DFT results

We ran RPBE-D3//r2SCAN+rVV10 on GaCl3 adsorbed on bare anatase TiO2(101) (coverage 0.86 per nm², intact) (remark: not checked against measurements; counts from the monomer, though the vapour can be largely dimers) and found that its adsorption energy (negative if bound) is -1.76 eV.

When AsH2(tBu) adsorbed on hydroxylated α-Al2O3(0001), with 15.3 bridging OH per nm² (adsorbed as the whole molecule, 0.73 per square nanometre) is calculated with r2SCAN+rVV10 (remark: not checked against measurements), the adsorption energy (negative if bound) is -0.51 eV.

We ran HSE06-D3//r2SCAN+rVV10 on SiMe3(NMe2) adsorbed on aminated monoclinic HfO2(001), with 3.8 bridging NH2 and 3.8 bridging OH per nm² (adsorbed as the whole molecule, 0.95 per square nanometre) (remark: not checked against measurements; the surface is metastable, as it has a lower form) and found that its adsorption energy (negative if bound) is -0.86 eV.

We ran r2SCAN+rVV10 on SiCl2 on the bare ruthenium (0001) surface (adsorbed as the whole molecule, 0.99 per square nanometre) (remark: this method missed its lab check; at best metastable, as a reacted form is lower in r2SCAN+rVV10) and found that its adsorption energy (negative if bound) is -3.87 eV.

When F adatom on the Rh(111) surface with an initial I areal density of 4.0 nm⁻² (slab area 1.01 × 10⁻¹⁴ cm² per cell) is calculated with RPBE//rev-vdW-DF2 (remark: the same calculation in rev-vdW-DF2 missed its lab check on clean surfaces), the adsorption energy (negative if bound) is -3.23 eV and the change in adsorption energy from the clean surface (positive if weaker) is 0.00 eV.

We ran RPA+rSE@PBEsol//r2SCAN+rVV10 on NH3 over fluorinated c-In2O3(111) (bixbyite, 3.4 F_br per nm²) (adsorbed as the whole molecule, 0.56 per square nanometre) (remark: not checked against measurements) and found that its adsorption energy (negative if bound) is -1.25 eV.

When HfCl4(ads) on surface-fluorinated monoclinic-phase ZrO2(-111) with 18.0 F per 100 Å² (adsorbed as the whole molecule, 0.75 per square nanometre) is calculated with HSE06-D3//r2SCAN+rVV10 (remark: not checked against measurements; the surface is metastable, as it has a lower form; a bond of the surface opens), the adsorption energy (negative if bound) is -1.04 eV.

We ran rev-vdW-DF2 on adsorbed BH3 on the clean (001) surface of C54-TiSi2 (adsorbed as the whole molecule, 0.64 per square nanometre) (remark: not checked against measurements; the slab relaxes otherwise than in r2SCAN+rVV10; may include a relaxation of the slab itself; the thin slab distorts; counts from the monomer, though the vapour can be largely dimers; the surface is metastable, as it has a lower form; a bond of the surface opens) and found that its adsorption energy (negative if bound) is -2.10 eV.

When BuPO3H2 adsorbed on amorphous SiO2 with 4.1 Si-CH3 per nm² (coverage 0.69 per nm², intact) is calculated with RPBE-D3//r2SCAN+rVV10 (remark: not checked against measurements; one small patch, and a learned potential made the glass), the adsorption energy (negative if bound) is -0.93 eV.

When P(CH3)3 adsorbed on the Al-terminated θ-CuAl2(001) surface is calculated with RPBE//rev-vdW-DF2 (remark: the same calculation in rev-vdW-DF2 missed its lab check), the adsorption energy (negative if bound) is -0.50 eV and the formation energy (against CH4(g), PH3(g) and H2(g)) is 1.23 eV.

When CO adsorbed on Si-terminated CoSi2(111) precovered with 3.6 CO per nm² (slab area 1.12 × 10⁻¹⁴ cm² per cell) is calculated with rev-vdW-DF2 (remark: this method missed its lab check on clean surfaces), the adsorption energy (negative if bound) is -0.91 eV and the change in adsorption energy from the clean surface (positive if weaker) is 0.62 eV.

When atomic F adsorbed on bare Si(111), with adatoms and rest atoms (2×2) (areal density of adsorbates: 0.65 nm⁻²) is calculated with HSE06-D3//r2SCAN+rVV10 (remark: the same calculation in r2SCAN+rVV10 missed its lab check; the gap nearly closes, so it's sensitive to the cell and method), the adsorption energy (negative if bound) is -5.43 eV and the adsorption energy (against half a free F2 molecule) is -4.66 eV.

When CoH(PF3)4/Co(0001) is calculated with optB88-vdW//rev-vdW-DF2 (remark: the same calculation in rev-vdW-DF2 missed its lab check), the adsorption energy (negative if bound) is -0.78 eV and the formation energy (against Co(s), HF(g), PH3(g) and H2(g)) is -8.98 eV.

When AlCl3 adsorbed on bare TiN(100) (coverage 0.86 per nm², intact) is calculated with RPA@PBEsol//r2SCAN+rVV10 (remark: not checked against measurements; counts from the monomer, though the vapour can be largely dimers), the adsorption energy (negative if bound) is -2.68 eV.

We ran rev-vdW-DF2 on NbCl5 on the bare copper (111) surface (adsorbed as the whole molecule, 1.14 per square nanometre) (remark: the same calculation in r2SCAN+rVV10 missed its lab check) and found that its adsorption energy (negative if bound) is -1.47 eV.

When HCl on GaN(0001) with 0.75 Cl per top Ga atom (adsorbed as the whole molecule, 0.95 per square nanometre) is calculated with r2SCAN+rVV10 (remark: not checked against measurements; the slab has an unscreened polarization field), the adsorption energy (negative if bound) is -0.20 eV.